First-principles data

Within r2SCAN meta-GGA, Rb2Ca9Se9 in No. 129 is found to have a density of 3.03 g/cm³, an energy above competing phases of 46 meV/atom, a cohesive energy of 4.20 eV/atom and a states at Fermi level of 0.16 per eV per atom.